Calculated properties

Crystal, Symmetry, Case, Method, Remark, Result
borophosphosilicate glass with three B and two P to 14 Si (modelled as Si28B6P4O75), -, "reaction Si-O + NH3 → Si-NH2 + H-O of one molecule with one Si-O bond, at one 1.63 Å bond picked for a low transition state, with the attacked Si bonded to 4 O, and the leaving O to 1 P and 1 Si at an angle of 151° to the bond", r2SCAN+rVV10, "the glass is a bond-switching model; rough, as the saddle's unstable mode wasn't resolved", zero-point energy correction to the transition-state energy relative to the free gas and the empty glass 0.11 eV
rock salt AlN with compensating vacancies on 2.08% of the cation sites and compensating vacancies on 2.08% of the N sites, -, "Al47N47 periodic cell, no epitaxial constraint, relaxed lattice", HSE06 on r2SCAN+rVV10 geometries, the same calculation in r2SCAN+rVV10 missed its lab check, relative energy with respect to the wurtzite phase 235.7 meV per formula unit
rutile GeO2, P42/mnm, S on O's site, r2SCAN with HSE06 band edges, -, "zero-phonon line (ZPL) for electron capture at q = +1 2.28 eV; structural relaxation energy after a defect of charge +1 captures an electron 0.90 eV; average phonon energy ⟨ħω⟩ for electron trapping at a defect of charge +1 74 meV; Huang–Rhys factor S (lower bound, electron capture, q = +1) 12.3; classical electron capture barrier ΔE_b (initial charge +1) 0.52 eV; spectral width of the emission at T = 300 K (e⁻ capture, initial q = +1) 0.64 eV"
amorphous oxide of In and Zn in the atomic ratio 1:5, -, "Zn atom (neighbours O at 1.90, 1.90 and 1.92 Å; nearest metal Zn at 2.91 Å; 2.17 Å from the defect) at an O vacancy (charge +2; the missing O was bonded to 2 In and 2 Zn; nearest metals In at 1.8 Å, Zn at 2.2 Å, Zn at 2.5 Å, In at 2.9 Å and Zn at 3.2 Å)", HSE06 on r2SCAN geometries, such values missed their lab check; a learned potential made the glass, ⁶⁷Zn NMR quadrupolar coupling parameter C_Q 54.0 MHz; quadrupolar asymmetry 0.29
"V_O near the a-SiO2/a-InGaZnO4 interface, model 2", -, "1.2 Å into the amorphous InGaZnO4 from interface 1, total charge 0, reaction: the O vacancy + H2 → 2 H on its cations", HISS, one path at one site in one model; an end point may not be fully relaxed; not checked against measurements, "initial-state energy, E_IS, with the lone neutral site and H2 in the gas phase as the energy zero 0.15 eV; apparent reaction barrier measured from the isolated neutral site and gaseous H2 1.37 eV"
amorphous phase of In-Ga-Zn-O with 2:1:1 cation stoichiometry, -, "In atom (bonded to 6 O; 3.85 Å from the defect) at interstitial H (charge -1; as H on metal; nearest metals In at 1.8 Å, Zn at 2.0 Å, In at 2.8 Å, In at 2.9 Å and Ga at 2.9 Å)", HSE06 on r2SCAN geometries, "such values missed their lab check, which had only other elements; a learned potential made the glass; usually not the lowest form at this charge", ¹¹⁵In quadrupolar coupling constant C_Q 215 MHz
otherwise H-terminated Si(110), -, "reaction SiH3* → SiH* + H2(g) (elimination from an adsorbed fragment; the group's H leaves with one of its own H atoms) at two bonded surface atoms (Si-SiH3 and Si-H), surface supercell of 1.25 nm²", HSE06-D3(BJ)//r2SCAN+rVV10, not checked against measurements, "net reaction energy to the desorbed, separated products 2.15 eV; ΔE(ads. products), pre-desorption reaction energy 2.03 eV; energy of desorption of the gaseous product 0.12 eV"
"the aqueous conversion of [Ag(C6H5N3)(H2O)3]⁺ (roughly tetrahedral, singlet, ligand bound by 1 ring N, protonated at ring N) to [Ag(C6H5N3)(H2O)2]⁺ (T-shaped, singlet, ligand bound by 1 ring N, protonated at ring N)", -, "balanced by liquid water; ligand, in any protonation state: benzotriazole", LC-ωPBE-D3(BJ)/SMD//B3LYP-D4 with no outer waters, not checked against measurements; a structure keeps a stray imaginary mode, standard free energy change ΔG° at 25 °C -25.0 kJ mol⁻¹